We ran DFT-LDA on cubic V (#229) and found that its electronic density of states near the Fermi level (within about 0.4 eV) is 1.643 states/eV per atom.
When Zn substituting for Au (site 4 of 5) in MgAu14Cu (P4/mmm) (1 in 28) is calculated with DFT-LDA (remark: doubtful: it includes the strain energy of another functional's geometry), the substitutional energy is -0.34 eV.
We ran hybrid DFT (HSE06) on a (110) slab of orthorhombic AgY2Se (#63) (3.9-Å-thick slab) and found that its work function Φ is 2.90 eV.
We ran DFT (r2SCAN) on In-site Mg (MgIn) in spinel In2CdO4 (#227) (6.25% Mg substitution) and found that its a is 9.175 angstrom, its average distance from the impurity site to the 6 nearest atoms is 2.130 angstrom and its ΔV/V (per-atom volumes) is -0.839 %.
We ran DFT (r2SCAN) on orthorhombic TiSb4 (#65) and found that its electronic density of states near the Fermi level (within about 0.4 eV) is 0.692 states/eV per atom and its ω_max(Γ) of the simulation cell is 197.3 1/cm.
When an atomically thin sheet of trigonal Al2Mg2Se3Te2 (#164) (2L) is calculated with r²SCAN+D3(BJ), the direction-averaged hole mass m_h (harmonic mean) is 0.582 m0.
We ran rVV10 on orthorhombic PuI3 (#63) (remark: doubtful) and found that its electronic density of states near the Fermi level (within about 0.4 eV) is 1.297 states/eV per atom and its DOS spin polarization near E_F is 99.32 %.
When a (11-20) slab of hexagonal MgO (#186) (4.9-Å-thick slab) is calculated with SCAN (remark: doubtful: it includes the strain energy of another functional's geometry), the specific surface energy is 1.57 J m⁻². In the lab, MgO (Fm-3m) shows a surface energy of 1.2 J/m² (298 K).